Computed values

triclinic InSb₂Te [P1̄] by PBEsol => atomic volume 29 Å^3/atom